{"compound": "reaction AlH3(N(CH3)3)* → AlH3* + N(CH3)3* on Al/Rh-terminated RhAl(110) precovered with 15.8 Rh per nm²", "system": "supercell area of 1.01 nm²", "method": "rev-vdW-DF2", "remark": "this method missed its lab check on clean surfaces' barriers; an adsorbed state may be short-lived; it may split as it lands; only an estimate, as no saddle converged", "reaction barrier measured from the adsorbed reactant [eV]": 1.79}
{"compound": "initially bare 4H-SiC(11-20), after adsorbing 18.6 F per nm²", "system": "reaction F(g) → F(surface), 1.07 nm² cell", "method": "r2SCAN+rVV10", "remark": "this method missed its lab check on metals; a rebuilt layer, which a real surface needn't reach", "ΔEr averaged over coverage from 0 to this value [eV]": -5.11}
{"compound": "pristine Ir(111)", "system": "C atom (bonded to 2 H, N and C; one of 4 alike) of intact adsorbed SiH2(NEt2)2, surface concentration Γ = 0.63 nm⁻²", "method": "RPBE ΔSCF on r2SCAN+rVV10 geometries", "remark": "not checked against measurements; at best metastable, as a reacted form is lower", "core-level C 1s binding-energy shift (relative to C bonded to 2 H, N and C in gaseous SiH2(NEt2)2, after adding the adsorbate-free surface's work function) [eV]": -0.79}
{"compound": "interstitial O near the interface of amorphous HfO2 on amorphous InGa3Zn2O8", "system": "0.0 Å into the amorphous HfO2 from interface 2, bonded to 2 O at charge +2, bonded to 2 Hf + 1 In + 1 Zn at charge -2, Fermi level at the VBM of amorphous InGa3Zn2O8, against O2 molecules", "method": "HSE06", "remark": "one site in one model; includes a wider rearrangement of the stack; the defect moves or rebonds away from this site; not converged with the cell's size; not checked against measurements", "defect formation energy E_f for q = -1 [eV]": 2.64, "defect formation energy E_f for q = -2 [eV]": 4.16}
{"compound": "reaction I2* → 2 I* on Si-terminated MnP-type RhSi(011) (axes b < a < c) precovered with 17.7 F per nm²", "system": "supercell area of 1.58 nm²", "method": "rev-vdW-DF2", "remark": "this method missed its lab check on clean surfaces' barriers; the surface itself rearranges; the layer rearranges into a lower form than its reference; may include a further rebuilding of the surface; only an estimate, as no saddle converged", "transition-state energy referenced to the vapor-phase reactant [eV]": 2.85}
{"compound": "pristine surface of amorphous Al₂O₃", "system": "surface Al atom (bonded to 4 O; 2.4 Å below the adsorbate-free surface's top heavy atom) beside reacted InMe3 (split into C2H6In (on O) and CH3 (on Al)), surface concentration Γ = 0.90 nm⁻²", "method": "PBEsol ΔSCF on r2SCAN+rVV10 geometries", "remark": "its lab check passed, but had no case like this; one small patch, and a learned potential made the glass; other products may be lower", "Al 2p3/2 binding energy shift relative to the substrate peak [eV]": 0.30}
{"compound": "amorphous mixed oxide of indium, gallium and zinc in the atomic proportions 1:4:1", "system": "Ga atom (bonded to 4 O; 3.49 Å from the defect) at an O vacancy (charge 0; the missing O was bonded to 3 Ga; nearest metals Ga at 2.2 Å, Ga at 2.3 Å, Ga at 2.3 Å, Zn at 2.8 Å and Ga at 3.1 Å)", "method": "HSE06 on r2SCAN geometries", "remark": "such values missed their lab check; a learned potential made the glass; includes a lasting rearrangement of the glass", "⁷¹Ga quadrupolar coupling constant C_Q [MHz]": -20.8}
{"compound": "hexagonal TaN", "space_group": "No. 189", "system": "Ni diffusing by the vacancy mechanism, substitutional on the Ta site, paired with a Ta vacancy, chemical potentials limited by the elemental phases or spontaneous vacancy formation, competing compounds neglected", "method": "RPBE on r2SCAN geometries", "remark": "the same calculation in r2SCAN missed its lab check; may not be converged with the cell's size; diffusion in real samples may be far faster", "activation energy for diffusion including vacancy formation in the tantalum-rich limit [eV]": 5.32, "activation energy for diffusion including vacancy formation in the nitrogen-rich limit [eV]": 3.35}
{"compound": "clean rutile SnO₂(110) surface", "system": "surface O atom (bonded to H and 2 Sn; level with the adsorbate-free surface's top heavy atom) beside reacted hexafluoroacetylacetone (enol) (split into C5HF6O2 (on Sn) and H (on O)), surface concentration Γ = 0.78 nm⁻²", "method": "r2SCAN on r2SCAN+rVV10 geometries", "remark": "other products may be lower", "ground-state Bader charge of O [e]": -1.27, "O Bader charge (core-hole state, incl. hole charge) [e]": -0.84}
{"compound": "amorphous Ga2O3", "system": "O atom (bonded to 3 Ga at 1.83 to 2.08 Å), defect-free, quenched sample 8", "method": "r2SCAN with semicore states", "remark": "such values missed their lab check; a learned potential made the glass; the sign means little, as η is near 1", "¹⁷O quadrupole coupling constant (C_Q) [MHz]": -5.27}
{"compound": "intact Si–O bond close to the interface of SiO₂ on Si₀.₅Ge₀.₅(001) strained to the Si lattice", "system": "0.8 Å into the amorphous SiO2 from interface 1, total charge 0, reaction: Si-O + HF → Si-F + H-O", "method": "r2SCAN + harmonic transition-state theory", "remark": "one path at one site in one model; an end point may not be fully relaxed; only H's modes are counted, with one too many at the saddle; no tunnelling; not checked against measurements", "forward kinetic isotope effect, kH/kD, at 125 °C": 1.8, "forward kinetic isotope effect, kH/kD, at 400 °C": 1.4, "hydrogen-to-deuterium isotope effect on the backward reaction rate at 125 °C": 2.1, "hydrogen-to-deuterium isotope effect on the backward reaction rate at 400 °C": 1.5}
{"compound": "free-standing (011) slab of polar orthorhombic (Pca21) Hf₀.₅Zr₀.₅O₂ with 8 cation layers", "system": "P ∥ c, alt. Hf/Zr planes, O swapped for NH on both sides, 3 per side per 37 Å²", "method": "HSE06 on r2SCAN+rVV10 geometries", "remark": "not checked against measurements; it may have no barrier to the lower form; sensitive to the arrangement of H; only metastable; the k-mesh can miss a band edge", "bulk-referenced electron affinity (positive polarization face) [eV]": -0.10, "electron affinity from the bulk CBM at the negative polar surface [eV]": 0.59}
{"compound": "clean InAs(110) surface", "system": "neutral B atom on In's site, 1.57 nm² supercell", "method": "r2SCAN+rVV10", "Bader partial charge on boron in the outermost atomic layer [e]": 0.12, "Bader partial charge on boron in the 2nd atomic layer [e]": 0.22, "Bader partial charge on boron in the 3rd atomic layer [e]": 0.25, "net Bader charge on the B atom, fourth atomic layer [e]": 0.26, "net Bader charge on the B atom in the sixth atomic layer [e]": 0.26}
{"compound": "unsupported (101) nanosheet comprising 6 cationic layers of t-HfO₂ (P42/nmc)", "system": "indexed on a 3.6 × 3.6 × 5.2 Å cell, with 2 H2O taken up on each face, doped with 2 N for O and 1 O vacancy per 45 Å² cell, dopants in the middle layers", "method": "one-shot HSE06 on r2SCAN+rVV10 orbitals and geometries", "remark": "not checked against measurements; sensitive to the arrangement of H; the k-mesh can miss a band edge", "ionisation energy at the face with the higher vacuum level before doping [eV]": 7.41, "IE at the face with the lower vacuum level in the undoped film [eV]": 6.83, "EA, face with the higher undoped vacuum level [eV]": 2.23, "electron affinity at the face with the lower vacuum level before doping [eV]": 1.65, "calculated energy band gap (counting any surface states) [eV]": 5.18}
{"compound": "pristine Pt(111)", "system": "Co atom (in C11H10Co2O5; bonded to 4 C, and to Pt of the surface) of the adsorbed product of the step CCTBA → CO* + C11H10Co2O5* (CCTBA dissociates at its Co-C bond), surface concentration Γ = 0.94 nm⁻²", "method": "PBEsol ΔSCF on r2SCAN+rVV10 geometries", "remark": "its lab check passed, but had no case like this; the program warned about the relaxation's electronic state; its calibration, in a metal, may not carry over; the product may have lower forms; less sure for a transition metal in a compound", "BE(Co 2p3/2) relative to the Fermi edge with single-line experimental calibration [eV]": 779.16}
{"compound": "the gas-phase dissociation Cr(CO)4(OH2)⁻ → Cr(CO)3(OH2)⁻ + CO", "method": "ωB97M-V//ωB97X-D3(BJ)", "remark": "not checked against measurements; the double hybrid and the other functionals disagree; a ground state's spin is unsure", "ΔE_diss(0 K) [eV]": 1.82}
{"compound": "Si–N bond cleavage by aqueous HF₂⁻ in the silicon nitride cluster model SiF₃-N(SiH₃)₂", "system": "with 2 extra explicit water molecules and 1 M etchant, via an associative route", "method": "ωB97M-V/SMD//B3LYP-D4", "remark": "this method missed its lab check", "ΔE(IM3, adduct) relative to separated reactants [kJ/mol]": -143.9, "Eel(TS4, Si–N cleavage) − Eel(separated reactants) [kJ/mol]": -117.7, "ΔEel(separated reactants → product complex) [kJ/mol]": -149.7}
{"compound": "amorphous mixed oxide of indium, gallium and zinc in the atomic proportions 2:1:3", "system": "In atom (bonded to 5 O at 2.14 to 2.16 Å), melt-quench model no. 5, without defects", "method": "r2SCAN with semicore states", "remark": "such values missed their lab check, which had only other elements; a learned potential made the glass", "¹¹⁵In C_Q [MHz]": 263}
{"compound": "amorphous gallium-zinc oxide (2:1 Ga:Zn)", "system": "O atom (bonded to 2 Ga and 1 Zn; 3.93 Å from the defect) at interstitial H (charge -1; as a hydroxyl; nearest metals Ga at 2.3 Å, Zn at 2.4 Å, Ga at 2.5 Å, Ga at 2.5 Å and Zn at 2.7 Å)", "method": "HSE06 on r2SCAN geometries", "remark": "such values missed their lab check; a learned potential made the glass; metals trap two of the electrons; includes a lasting rearrangement of the glass", "¹⁷O quadrupole coupling constant (C_Q) [MHz]": 5.95}
{"compound": "pristine Ta(110)", "system": "C atom (in C5MoO5; bonded to O and Mo; one of 2 alike) of the adsorbed product of the step Mo(CO)6 → Mo(CO)5* + CO*, surface concentration Γ = 0.81 nm⁻²", "method": "r2SCAN+rVV10", "remark": "the product may have lower forms", "C-O bond distance [Å]": 1.15, "C-Mo bond distance [Å]": 1.99, "vertical offset Δz from the highest non-H atom of the pre-adsorption surface [Å]": 3.6}
{"compound": "(101̄0) surface of AlN with one NH₂ group bound to each outermost aluminum atom and one hydrogen atom to each outermost nitrogen atom", "system": "C atom (in C4H13N2Si; bonded to 3 H and N; one of 4 alike) of the adsorbed product of the step N-H* + SiH(NMe2)3 → N-SiH(NMe2)2* + HNMe2, surface concentration Γ = 1.08 nm⁻²", "method": "PBEsol ΔSCF on r2SCAN+rVV10 geometries", "remark": "its lab check passed, but had no case like this; the product may have lower forms", "C 1s core-level binding energy (CLBE, from the surface's pre-adsorption vacuum level, aligned to one measured peak) [eV]": 290.06}
{"compound": "Ni", "space_group": "Fm-3m", "system": "open step along [11-2] on the (111) surface, unreconstructed, one layer high, from the vicinal (132) surface with terraces 4.9 Å wide", "method": "GGA-PBEsol", "step relaxation energy per period (unrelaxed minus relaxed) [meV]": 89, "additional missing neighbours per period along the step compared with the terraces (within 2.94 Å)": 4, "period along the step edge [Å]": 4.24, "h_step [Å]": 2.00}
{"compound": "tetragonal TaAl₃", "space_group": "No. 139", "system": "D022 structure, [111] tensile loading, all other stress components relaxed to zero", "method": "r²SCAN", "true stress at 1% tensile strain [GPa]": 2.73, "true stress at 2.5% tensile strain [GPa]": 6.45, "true stress at 5% tensile strain [GPa]": 11.8, "true stress at 7.5% tensile strain [GPa]": 16.2, "true stress at 10% tensile strain [GPa]": 19.4, "true stress at 12.5% tensile strain [GPa]": 21.2}
{"compound": "gaseous iPrNH2", "system": "name: isopropylamine", "method": "binary-encounter-Bethe (BEB) theory on G0W0 levels//ωB97X-D3(BJ)", "remark": "not checked against measurements", "electron energy at which the ionization cross section peaks [eV]": 74}
{"compound": "(2×1)-reconstructed Si(100) surface with each dimer atom capped by one F", "system": "O atom (bonded to C and Al, and to Si of the surface) of intact adsorbed AlMe2(OiPr), surface concentration Γ = 0.85 nm⁻²", "method": "r2SCAN ΔSCF on r2SCAN+rVV10 geometries", "remark": "not checked against measurements; at best metastable, as a reacted form is lower", "chemical shift ΔEb of the O 1s photoelectron line, taking O attached to C and Al in gas-phase AlMe₂(OiPr) as zero [eV]": 2.08, "initial-state part of the O 1s shift (relative to O bonded to C and Al in gaseous AlMe2(OiPr)) [eV]": 3.97, "final-state (screening) part of the O 1s shift (relative to O bonded to C and Al in gaseous AlMe2(OiPr)) [eV]": -1.89}
{"compound": "gas-phase dissociative ionization e⁻ + TiCl3(OEt) → TiCl2(OEt)⁺ + Cl + 2 e⁻", "method": "CCSD(T)//ωB97X-D3(BJ)", "remark": "not checked against measurements; some of this molecule's thresholds have a large triples correction", "thermodynamic threshold (T = 0 K) [eV]": 12.06}
{"compound": "hexagonal NbB₂", "space_group": "No. 191", "system": "diffusion of interstitial O, direction of minimum diffusion coefficient: [001]", "method": "RPBE + harmonic transition-state theory on rescaled r2SCAN geometries and vibrations", "remark": "not checked against measurements; the real crystal is probably full of vacancies, unlike this ideal one; most of the impurity would be trapped at vacancies, so a measured diffusivity would be lower", "base-10 logarithm of the diffusivity D (m²/s) at 100 °C": -22.1, "base-10 logarithm of the diffusivity D (m²/s) at 400 °C": -15.0, "base-10 logarithm of the diffusivity D (m²/s) at 800 °C": -11.7, "activation energy for diffusion from the Arrhenius slope at 400 °C [eV]": 1.19, "log10 D0 (D0 in m²/s, T = 400 °C)": -6.2}
{"compound": "SiH₃I* dissociation to SiH₃* and I* on C54-phase TiSi₂(131) with mixed Si/Ti termination (indexed with a < b < c)", "method": "r2SCAN+rVV10//rev-vdW-DF2", "remark": "the same calculation in rev-vdW-DF2 missed its lab check; it probably has a faster way to split; no saddle, as the path falls straight to the products; the top lies below the separated reactants or products", "top of the proposed energy profile, referenced to the adsorbed reactant [eV]": -0.07, "highest energy on the proposed pathway, relative to the vapor-phase reactant [eV]": -1.84}
{"compound": "HfSiO4", "space_group": "I41/amd", "system": "Si on Hf's site next to a vacancy of O, charge -1, spin 1/2, about C1 symmetry, nucleus: O with 2 Si at 1.66 to 1.74 Å and 1 Hf at 2.30 Å, 1.74 Å from the atom with the most spin", "method": "HSE06", "¹⁷O principal hyperfine coupling constant (smallest in magnitude) [MHz]": -49.6, "oxygen-17 hyperfine interaction tensor eigenvalue with the middle absolute value [MHz]": -50.1, "oxygen-17 hyperfine interaction tensor eigenvalue farthest from zero [MHz]": -71.1, "core contribution to the ¹⁷O Fermi contact term [MHz]": 4.63}
{"compound": "initially bare Al(100), then modified (added Cl: 6.3 per nm²)", "system": "recoil ejection of AlCl2 from the surface, kick along the outward normal to the group AlCl2 as a whole, which has 2 Al-Cl bonds to the surface and whose Al lies 1.81 Å below the highest atom, 1.27 nm² cell at 0 K, one trajectory after a recoil of 2.807 eV, the departing fragment being the kicked atoms with any ligands that hung on them, less any that have broken away", "method": "r2SCAN molecular dynamics", "magnetic moment within the departing fragment's atomic spheres at 23.28 fs [μ_B]": 0.00, "magnetic moment within the departing fragment's atomic spheres at 50.49 fs [μ_B]": 0.00, "magnetic moment within the departing fragment's atomic spheres at 97.24 fs [μ_B]": 0.00, "magnetic moment within the departing fragment's atomic spheres at 186.84 fs [μ_B]": 0.00, "magnetic moment within the departing fragment's atomic spheres at 330.98 fs [μ_B]": 0.00}
{"compound": "the reaction SiH2F* → SiH2* + F* on Ni/Si-terminated NiSi(010) (axes b < a < c)", "method": "rev-vdW-DF2", "remark": "not checked against measurements; a bond is so stretched that an adsorbate may be little more than its pieces", "ΔrE for separately adsorbed species [eV]": -0.56}
{"compound": "single Fe adatom on clean TaC(100)", "method": "RPBE", "remark": "the same calculation in r2SCAN+rVV10 missed its lab check on barriers", "activation energy for adatom hopping along the easiest direction [eV]": 0.320}